[LAK on r2SCAN geometries] a-GaZnO (Ga:Zn = 1:1), Ga atom (bonded to 4 O; 3.06 Å from the defect) at interstitial H (charge -1; as H on metal; nearest metals Zn at 1.6 Å, Zn at 1.8 Å, Ga at 3.1 Å, Ga at 3.1 Å and Zn at 3.3 Å) (remark: such values missed their lab check; a learned potential made the glass; usually not the lowest form at this charge): C_Q(⁷¹Ga) = -15.9 MHz
[DFT (r2SCAN)] non-crystalline In–Ga–Zn oxide with [In]:[Ga]:[Zn] = 1:4:1, Ga atom (bonded to 5 O; 4.00 Å from the defect) at an O vacancy (charge 0; the missing O was bonded to 1 In and 2 Ga; nearest metals Ga at 1.8 Å, In at 1.8 Å, Ga at 2.6 Å, Ga at 3.3 Å and Ga at 3.3 Å) (remark: such values missed their lab check; a learned potential made the glass): C_Q(⁷¹Ga) = 12.4 MHz, quadrupolar asymmetry = 0.77
[HSE06 on r2SCAN geometries] a-InGaO (In:Ga = 1:1), Ga atom (bonded to 4 O; 2.98 Å from the defect) at interstitial H (charge -1; as H on metal; nearest metals Ga at 1.5 Å, Ga at 2.6 Å, Ga at 2.9 Å, In at 2.9 Å and Ga at 3.0 Å) (remark: such values missed their lab check; a learned potential made the glass; usually not the lowest form at this charge; includes a lasting rearrangement of the glass): C_Q(⁷¹Ga) = -13.5 MHz
[DFT (r2SCAN)] a-InGaO (In:Ga = 1:2), Ga atom (bonded to 5 O at 1.84 to 2.18 Å), defect-free, quenched sample 4 (remark: such values missed their lab check; a learned potential made the glass): C_Q(⁷¹Ga) = -18.3 MHz, quadrupolar asymmetry = 0.45
[LAK on r2SCAN geometries] a-GaZnO (Ga:Zn = 5:1), Ga atom (bonded to 4 O; 3.30 Å from the defect) at interstitial H (charge -1; as a hydroxyl; nearest metals Zn at 2.3 Å, Ga at 2.3 Å, Ga at 2.4 Å, Ga at 2.7 Å and Ga at 3.0 Å) (remark: such values missed their lab check; a learned potential made the glass; metals trap two of the electrons; includes a lasting rearrangement of the glass; the sign means little, as η is near 1): C_Q(⁷¹Ga) = -19.6 MHz
[HSE06 on r2SCAN geometries] a-InGaO (In:Ga = 1:5), Ga atom (bonded to 4 O at 1.82 to 1.87 Å) (the higher in coupling of 2 such), defect-free, quenched sample 3 (remark: such values missed their lab check; a learned potential made the glass): C_Q(⁷¹Ga) = 12.8 MHz
[DFT (r2SCAN)] amorphous Ga2O3, Ga atom (bonded to 4 O; 3.41 Å from the defect) at an O vacancy (charge +2; the missing O was bonded to 3 Ga; nearest metals Ga at 2.0 Å, Ga at 2.2 Å, Ga at 2.6 Å, Ga at 3.1 Å and Ga at 3.4 Å) (remark: such values missed their lab check; a learned potential made the glass): C_Q(⁷¹Ga) = 18.4 MHz, quadrupolar asymmetry = 0.71
[HSE06 on r2SCAN geometries] non-crystalline In–Ga–Zn oxide with [In]:[Ga]:[Zn] = 3:1:2, Ga atom (bonded to 4 O; to 5 O without the defect; 2.28 Å from the defect) at an O vacancy holding two H (charge 0; as two H on metals; the missing O was bonded to 2 In, 1 Ga and 1 Zn; nearest metals In at 2.0 Å, In at 2.2 Å, Ga at 2.3 Å, Zn at 2.8 Å and Ga at 3.3 Å) (remark: such values missed their lab check; a learned potential made the glass; includes a lasting rearrangement of the glass): C_Q(⁷¹Ga) = 13.1 MHz